Calculated properties

With r²SCAN+U+rVV10, we obtain for monoclinic VBr3 in C2/m, No. 12 a theoretical density of 4.35 g/cm³ and a decomposition energy (negative if stable) of 7 meV atom⁻¹. In the lab, VBr3 (R-3) shows a density of 4.2 g/cm³ (293 K, pyknometry).
Calculations on rhombohedral GaGdF6 in R-3, No. 148 with r2SCAN meta-GGA yield a theoretical density of 4.68 g/cm³, a decomposition energy (negative if stable) of 56 meV atom⁻¹ and a cohesive energy of 5.12 eV atom⁻¹.